Calculated properties

Q: What does r²SCAN give for CrGe2S3 (space group Immm)?
A: The theoretical density is 4.405 g/cc, the mean nearest-neighbor separation is 2.585 Å, the lattice parameter along the a axis is 3.727 Å, the lattice constant b is 5.298 Å, the unit-cell parameter c is 11.20 Å and the average distance from S to its 6 nearest neighbors is 2.643 Å.

Task: estimate the GGA-PBEsol result for RbNa3 (space group Fm-3m).
Answer: theoretical density 1.362 g/cc, mean nearest-neighbor separation 3.940 Å, lattice parameter along the a axis 9.099 Å, average distance from Rb to its 8 nearest neighbors 3.940 Å and average distance from Na to its 8 nearest neighbors 3.940 Å

Q: What does GGA-PBE give for Mg2CdZn3O6 (space group C2)?
A: The theoretical density is 4.851 g/cc, the mean nearest-neighbor separation is 2.006 Å, the lattice parameter along the a axis is 10.42 Å, the lattice constant b is 4.720 Å, the unit-cell parameter c is 6.622 Å and the cell angle beta (conventional cell) is 107.7 °.

Q: What does GGA-PBE give for orthorhombic Ti$_4$Fe$_5$CoGa$_2$ (space group Amm2, no. 38) (remark: doubtful)?
A: The theoretical density is 6.979 g/cc, the mean nearest-neighbor separation is 2.499 Å, the lattice parameter along the a axis is 7.887 Å, the lattice constant b is 4.832 Å, the unit-cell parameter c is 8.355 Å and the average distance from Fe to its 12 nearest neighbors is 2.623 Å.

Task: estimate the GGA-PBEsol result for Cd2ZnHgTe4 (space group Cm).
Answer: theoretical density 6.381 g/cc, mean nearest-neighbor separation 2.721 Å, lattice parameter along the a axis 14.97 Å, lattice constant b 4.513 Å, unit-cell parameter c 7.829 Å and cell angle beta (conventional cell) 99.93 °

Q: What does GGA-PBE give for orthorhombic Zr$_3$Ru$_2$WSi$_3$ (space group Amm2, no. 38)?
A: The theoretical density is 8.442 g/cc, the mean nearest-neighbor separation is 2.588 Å, the lattice parameter along the a axis is 3.532 Å, the lattice constant b is 11.89 Å, the unit-cell parameter c is 6.968 Å and the average distance from Ru to its 12 nearest neighbors is 2.851 Å.

Q: What does GGA-PBEsol give for trigonal InAl$_3$Ga$_2$As$_6$ (space group P3m1, no. 156)?
A: The theoretical density is 4.587 g/cc, the mean nearest-neighbor separation is 2.473 Å, the lattice parameter along the a axis is 4.048 Å, the average distance from Ga to its 4 nearest neighbors is 2.473 Å and the average distance from Al to its 4 nearest neighbors is 2.468 Å.

Task: estimate the PBE+D3(BJ) result for trigonal ordered MgI$_{1.75}$Br$_{0.25}$ (space group P3m1, no. 156).
Answer: theoretical density 4.506 g/cc, mean nearest-neighbor separation 2.843 Å, lattice parameter along the a axis 8.169 Å, unit-cell parameter c 6.794 Å, average distance from Br to its 3 nearest neighbors 2.724 Å and average distance from I to its 3 nearest neighbors 2.904 Å

Q: What does GGA-PBEsol give for AlInGa2As4 (space group Pm)?
A: The theoretical density is 5.018 g/cc, the mean nearest-neighbor separation is 2.470 Å, the lattice parameter along the a axis is 6.711 Å, the lattice constant b is 4.070 Å, the unit-cell parameter c is 7.039 Å and the cell angle beta (conventional cell) is 90.05 °.

Task: estimate the GGA-PBE result for cubic GeC$_7$ (space group P-43m, no. 215).
Answer: theoretical density 4.506 g/cc, mean nearest-neighbor separation 1.655 Å, lattice parameter along the a axis 3.865 Å, average distance from C to its 4 nearest neighbors 1.658 Å and average distance from Ge to its 4 nearest neighbors 1.816 Å

Task: estimate the GGA-PBE result for tetragonal K$_2$ReI$_4$Cl$_2$ (space group I4/mmm, no. 139).
Answer: theoretical density 4.131 g/cc, mean nearest-neighbor separation 2.868 Å, lattice parameter along the a axis 8.116 Å, unit-cell parameter c 10.29 Å, mean nearest-neighbour distance of I 2.759 Å and mean nearest-neighbour distance of Cl 2.354 Å

Task: estimate the GGA-PBEsol result for cubic ordered Cd$_{0.75}$Hg$_{0.25}$Te (space group P-43m, no. 215).
Answer: theoretical density 6.397 g/cc, mean nearest-neighbor separation 2.804 Å, lattice parameter along the a axis 6.480 Å, average distance from Cd to its 4 nearest neighbors 2.802 Å and average distance from Hg to its 4 nearest neighbors 2.819 Å